| Crystal | Symmetry | Functional | Volume [Å³/atom] |
|---|---|---|---|
| Ba<sub>2</sub>Po<sub>3</sub> | P-1 | r2SCAN+rVV10 | 44.2 |
| Rb2KIrF6 | Fm-3m | r2SCAN meta-GGA | 17.9 |